Calculated properties

Cl-covered Si(001)-2×1 with rebonded SB steps, reaction SiH4(g) + Cl* → SiH3* + HCl(g) (exchange with a surface group; the two bonds swap partners) at a surface Si atom that is rebonded to a step, 4.73 nm² cell by transition-state theory on HSE06-D3(BJ)//r2SCAN+rVV10 (remark: not checked against measurements) → log rate (base 10, s⁻¹ per free site) with the gas at 1 Torr as the initial state, at 400 °C -8.0, log rate (base 10, s⁻¹ per free site) with the gas at 1 Torr as the initial state, at 600 °C -5.3, log rate (base 10, s⁻¹ per free site) with the gas at 1 Torr as the initial state, at 800 °C -3.6, log rate (base 10, s⁻¹ per free site) with the gas at 1 Torr as the initial state, at 1000 °C -2.3, common logarithm of the rate constant in s⁻¹ for the adsorbed reactant to cross the barrier at 400 °C -0.8, common logarithm of the rate constant in s⁻¹ for the adsorbed reactant to cross the barrier at 600 °C 2.2
hydrogen interstitial (H_i) in low-density amorphous InGaZnO4, density 4.75 g/cc, N = 168 atoms, sample 5 by HSE06 (relaxed in HSE06) (remark: a learned potential made the glass; not checked against measurements; the RPA puts such levels lower in energy) → thermodynamic transition level (+1/-1) below E_C (most favorable site per charge state, only hydride configurations at q = -1) -0.40 eV, E_c − E(+1/-1), lowest-energy site for each charge state -0.27 eV
tetragonal (P42/nmc) HfO2 with Mg on 6.25% of the cation sites and compensating vacancies on 3.12% of the O sites, clamped to the polar phase's (111) plane at 0% biaxial strain, in its own lowest orientation, one quasi-random Hf30Mg2O62 cell by r2SCAN (remark: not checked against measurements; the tetragonal cell is distorted, and is tetragonal only on average) → mean optical dielectric constant 4.59
gas-phase reaction SiMe3(NEt2) + H2O → SiMe3(OH) + HNEt2 by CCSD(T)//PBE0-D3(BJ) (remark: not checked against measurements) → enthalpy change of the reaction at 298 K -47.0 kJ mol⁻¹
CF2 adsorbed on Mo(110), with half a layer of O in threefold hollows (2×1), coverage 0.89 per nm², intact by r2SCAN+rVV10 → Bader net charge on the adsorbed molecule or its fragments -0.71 e, ΔΦ 0.29 eV
gas-phase dissociative electron attachment e⁻ + Hf(NEtMe) → Hf + NEtMe⁻ by B2GP-PLYP-D3(BJ)//ωB97X-D3(BJ) (remark: not checked against measurements; an atom's spin-orbit lowering may be too small) → thermodynamic energy threshold E_thr at 0 K 3.43 eV
amorphous TiO2 with 4.1 OH/nm², MoO2Br2 adsorbed, 1.46 nm² of surface per supercell by transition-state theory on optB88-vdW//r2SCAN+rVV10 (remark: not checked against measurements; one patch of a glass that a learned potential made) → Arrhenius E_a for molecular desorption at 250 °C 1.09 eV, log10[k_des,mol (s⁻¹)] at 150 °C 5.5, log10[k_des,mol (s⁻¹)] at 250 °C 8.0, log10[k_des,mol (s⁻¹)] at 350 °C 9.7, log10[k_des,mol (s⁻¹)] at 450 °C 10.9
a 2-atom Ru cluster on α-cristobalite SiO2(101) with 4.9 Si-H per nm², lowest form found, including any reaction with the surface by rev-vdW-DF2 (remark: the same calculation in r2SCAN+rVV10 missed its lab check; it reacts with the surface, and a lower structure may well be missing) → E_b/n relative to isolated adatoms (positive = attractive) 1.52 eV, energy per metal atom referenced to the bulk phase of the metal 3.36 eV, E_b/n relative to isolated gas-phase atoms (positive = bound) 3.80 eV
adsorbate-free Ru(0001), surface Ru atom (bonded to H and 9 Ru, and to Si of the adsorbate; 0.1 Å above the adsorbate-free surface's top heavy atom) beside reacted SiHMe3 (split into C3H9Si (on Ru) and H (on Ru)), adsorption density 0.99 nm⁻² by PBEsol ΔSCF on r2SCAN+rVV10 geometries (remark: its lab check passed, but had no case like this; other products may be lower) → Ru 3d5/2 core-level binding energy relative to E_F (calibrated against one experimental peak) 279.60 eV, ruthenium 3d5/2 core-electron binding energy shift (ΔCEBE) from the same level in the substrate -0.39 eV
wurtzite AlN with Ca on 4.17% of the cation sites and Sn on 4.17% of the cation sites, stress-free, one quasi-random Al44Ca2Sn2N48 cell by r2SCAN+rVV10 → (Z*_11 + Z*_22)/2 of N, mean, with axis 3 along c -2.55 e, mean Born effective charge of nitrogen parallel to the c axis -2.71 e
two-atom system of uncharged I and Lu in free space, lowest electronic state found, positive when Lu carries the partial positive charge by scalar-relativistic r2SCAN → dipole moment function μ(R) at R = 0.9 Å 3.15 D, dipole moment function μ(R) at R = 1 Å -0.60 D, dipole moment function μ(R) at R = 1.1 Å -0.28 D, dipole moment function μ(R) at R = 1.2 Å -1.09 D, dipole moment function μ(R) at R = 1.3 Å -0.70 D, dipole moment function μ(R) at R = 1.4 Å -0.50 D
loss of one H atom from adsorbed BH2 to the Ir(111) surface, leaving BH* and H* by RPBE//rev-vdW-DF2 (remark: not checked against measurements) → reaction energy at infinite separation of the adsorbed species -0.50 eV
gas-phase dissociation HfF4(NHMe2)⁻ → HfF3(NHMe2)⁻ + F by ωB97M-V//ωB97X-D3(BJ) (remark: not checked against measurements; the ion is at best metastable; a dipole-bound anion wouldn't show in this basis) → 0 K dissociation energy 6.18 eV
clean RuAl(110) surface by RPBE ΔSCF on r2SCAN+rVV10 geometries (remark: its lab check passed, but had no case like this; its calibration, in a metal, may not carry over) → ruthenium 3d5/2 photoemission binding energy E_b of the bulk interior line, on a Fermi-referenced scale anchored to one measured line 278.71 eV, aluminum 2p3/2 photoemission binding energy E_b of the bulk interior line, on a Fermi-referenced scale anchored to one measured line 71.71 eV
zinc-blende GaP (F-43m), Mo on Ga's site, charge -1, no free-carrier scattering, 1e20 defects/cm³, 300 K, relaxation-time approximation by HSE06 (partly with r2SCAN force constants) + T-matrix and Boltzmann transport (remark: the same calculation in r2SCAN missed its lab check on dopants that give free carriers; the defect's scattering is probably a little low; from a small supercell, whose images affect the defect strongly) → frequency at which the cumulative κ_L reaches 50% of its total 1.9 THz, phonon mean free path ℓ at which the normalised accumulated κ is 50% 810 nm
bare C54-TiSi2(001), reaction RuCpEt(CO)2 → C9H9O2Ru* + H* (by C-H scission; RuCpEt(CO)2 = dicarbonyl(cyclopentadienyl)(ethyl)ruthenium), 1.57 nm² cell, gas at 10 Pa by transition-state theory on rev-vdW-DF2//r2SCAN+rVV10 (remark: this method missed its lab check on sticking probabilities; the slab has a lower form; with estimated vibrations) → log10 of the reaction probability per surface collision at 250 °C 0.0
the reactant complex of the gas-phase protolysis TaBr5 + HCOOH → Ta(HCOO)Br4 + HBr, singlet by PW6B95-D3(BJ)//ωB97X-D3(BJ) (remark: not checked against measurements) → 298 K enthalpy referenced to the isolated reactants -78.0 kJ mol⁻¹
HNiPr2 → (CH3)2CHNHC(CH3)2 + H (gas phase), parent molecule: diisopropylamine by ωB97M-V//ωB97X-D3(BJ) (remark: not checked against measurements) → bond dissociation energy D_0 3.77 eV
InP, interstitial lithium (Li_i) by DD-RSH-CAM + a hydrogenic model with r2SCAN's band mass (remark: a lower state may be missing; this method missed its lab check) → trap level E_t − E_v (0/+) 1.45 eV, trap depth E_c − E_t (0/+) 0.00 eV
(100)-oriented Si0.5Ge0.5 with a 2×1 surface whose dimer atoms each carry one H, etch step (*Ge)(*GeH)(*Si)SiF + HF(g) + H2O(g) → (*Ge)(*GeH)SiF2 + *SiH + H2O(g) (HF breaking the Si-Si back bond, with H2O as the proton's relay), Si site, nearest neighbors before the step: F 1.61 Å, Si 2.36 Å, Ge 2.40 Å, Ge 2.46 Å, bond broken: 2.36 Å, cell area: 1.22 nm² by HSE06-D3(BJ)//r2SCAN+rVV10 with a ωB97M-V cluster correction (remark: r2SCAN+rVV10 missed its lab check on barriers; one random arrangement of the alloy) → activation barrier relative to the adsorbed reactants 1.30 eV, E_TS (relative to separated reactants) 0.49 eV, E_a,rev (from adsorbed products) 1.80 eV
gaseous PCl2(OEt)⁻, doublet, anion of: dichloro(ethoxy)phosphine by ωB97X-D3(BJ) → zero-point energy 1.989 eV
amorphous oxide with a metal composition of In:Ga:Zn = 2:2:1, O atom (bonded to 1 In, 1 Ga and 2 Zn; 3.72 Å from the defect) at interstitial H (charge +1; as a hydroxyl; nearest metals Ga at 2.4 Å, Zn at 2.5 Å, Ga at 2.5 Å, Ga at 2.8 Å and In at 2.9 Å) by r2SCAN (remark: not checked against measurements; a learned potential made the glass; includes a lasting rearrangement of the glass; without the cell's charged background, about 0.2 eV higher per unit of positive charge; with the core hole its sign may differ) → initial-state oxygen 1s core-electron binding energy minus its mean value in the film without defects -0.03 eV, O 1s binding energy shift in the initial-state approximation, relative to the same atom without the defect -0.13 eV
m-ZrO2(-111) hydroxylated with 4.5 bridging OH nm⁻², reaction HfI4 → HfI3* + I*, 1.33 nm² surface unit cell, gas-phase pressure of 10 Pa by transition-state theory on r2SCAN+rVV10 (remark: this method missed its lab check on sticking probabilities) → log10 of the back-reaction rate constant in s⁻¹ at 250 °C 7.5
amorphous silicon oxycarbide with 9% C and no H (modelled as Si42C10O64), reaction Si-O + NH3 → Si-NH2 + H-O of one molecule with one Si-O bond, at one 1.61 Å bond picked as typical, with the attacked Si bonded to 4 O, and the leaving O to 2 Si at an angle of 129° to the bond by rev-vdW-DF2 on r2SCAN+rVV10 geometries (remark: barely checked against measurements; the glass is a bond-switching model; probably about 0.2 eV too low, to judge by coupled cluster on molecules; the attacked bond doesn't fully break) → E_TS (vs. free gas + empty glass) 1.73 eV, E_act with respect to the molecule's most favorable state next to the bond 2.13 eV